Computed values

1. alpha-Al2O3 (R-3c), Mg on Al's site next to interstitial H, charge +1, spin 1/2, about C1 symmetry, nucleus: Al with 6 O at 1.84 to 2.05 Å, 1.99 Å from the atom with the most spin: r2SCAN on HSE06 geometries (remark: this charge is never the stable one; the sign means little, as η is near 1) ²⁷Al CQ -5.23 MHz
2. 2H-AlN, P_{N} center, charge +1, spin 1/2, about C3v symmetry, nucleus: Al with 4 N at 1.86 to 1.92 Å, 4.79 Å from the atom with the most spin, mean of 3 alike: DD-PBE0 on HSE06 geometries (remark: the sign means little, as η is near 1) ²⁷Al CQ 5.39 MHz